[r2SCAN] Ba4SrInGa5 (#187): reflectance dip wavelength = 440 nm, reflectance R(λ_dip) = 46 %
[r2SCAN] Y3AlSi3 (Cmcm): reflectance dip wavelength = 460 nm, reflectance R(λ_dip) = 46 %
[r2SCAN] Sr2Au3In4Ga (P-4m2): reflectance dip wavelength = 440 nm, reflectance R(λ_dip) = 47 %
[r2SCAN] ScAl2Ge2 (P-3m1): reflectance dip wavelength = 500 nm, reflectance R(λ_dip) = 46 %
[r2SCAN] Heusler MgPd2Sb: reflectance dip wavelength = 720 nm, reflectance R(λ_dip) = 30 %
[r2SCAN] ordered Hf0.2Ti0.8Rh (#123): reflectance dip wavelength = 520 nm, reflectance R(λ_dip) = 42 %
[r²SCAN+rVV10] Nb2CSb2 (#166): reflectance dip wavelength = 480 nm, reflectance R(λ_dip) = 51 %
[r2SCAN] Ti4CuGa (#65): reflectance dip wavelength = 400 nm, reflectance R(λ_dip) = 46 %